- Ta6WMo5 [Immm]: DFT-PBEsol (remark: without LO-TO splitting) highest zone-center phonon 240 cm⁻¹
- MgZn₅S₄Te₂ [R3]: DFT-PBEsol static dielectric constant 9.6
- CoPtV₂Si₄ [Pm]: DFT (LDA) density of states within about 0.2 eV of the Fermi level 0.531 states/eV per atom, largest spin moment on one atom 0.000 μB
- ZrTiCu [Cmmm]: optB88-vdW (remark: doubtful: it includes the strain energy of another functional's geometry) formation energy -0.10 eV per atom
- PbBeZn₂Se₄ [P3m1]: revPBE0 calculated smallest direct gap 2.635 eV
- Co₂CrGaO₆ [R3], under biaxial strain of +1.6% in the (0001) plane, other dimensions fixed: vdW-DF-C09 largest spin moment on one atom 2.482 μB
- RhPtAgAl [F-43m]: DFT-PBEsol volume 14.9 Å³ per atom
- Sc₂InN [R-3m], -1% axial strain in the [0001] direction: DFT (r2SCAN) mean transverse strain 0.180 %
- 2H-molybdenum(IV) telluride [P6₃/mmc], under biaxial strain of +1.5% in the (11-20) plane, other dimensions fixed: HISS (remark: doubtful) hole mass (harmonic mean over directions) 1.103 m_e
- Cs₂KCoC₆N₆ [Fm-3m]: PET-OMat-S (machine-learned potential) volume 24.4 Å³ per atom
- HfV₅ [P2/m], lattice parameters set to TiV₅ values: DFT (LDA) calculated band gap 0.00 eV
- Ba₂Fe₂OSe₂Br₂ [I4/mmm]: PBEsol+SOC density of states within about 0.2 eV of the Fermi level 0.525 states/eV per atom, largest spin moment on one atom 3.422 μB, largest orbital moment on one atom, in size 0.073 μB